According to TASK on r2SCAN geometries, BAs (F-43m) with S on 1.56% of the As sites (5.7×10²⁰ cm⁻³) (periodic array of neutral dopants, at the undoped r2SCAN lattice, no spin-orbit coupling) (remark: not checked against measurements) has a Fermi level above the conduction band edge of 0.185 eV.
At the r2SCAN level, Zn2SnO4 (P4122) doped to 1.5×10²¹ cm⁻³ with Sb on the Sn sublattice (12.5% of sites) (non-SOC calculation, ordered array of neutral impurities, host at its undoped r2SCAN lattice constants) (remark: not checked against measurements) shows a Fermi level above the conduction band edge (undoped host with as many electrons in jellium) of 1.388 eV.
At the TASK on r2SCAN geometries level, InAlP2 (P-4m2) with a substitutional Si concentration of 3.4×10²⁰/cm³ (3.12% of In lattice sites) (non-SOC calculation, ordered alloy host at its undoped r2SCAN lattice constants, periodic neutral impurity array) (remark: not checked against measurements) shows a Fermi level above the conduction band edge (undoped host with as many electrons in rigid bands) of 0.064 eV and a density of states at the Fermi level (undoped host with as many electrons in rigid bands) of 2.7e+21 per eV per cm³.
According to HSE06 on r2SCAN geometries, Cl-doped wurtzite CdS (P6₃mc) with Cl on 2.78% of the S sites (5.5×10²⁰ cm⁻³) (periodic dopant array, charge state q = 0, cell fixed to the undoped r2SCAN+rVV10 lattice, no SOC) (remark: not checked against measurements) has a Fermi level above the conduction band edge of 0.955 eV.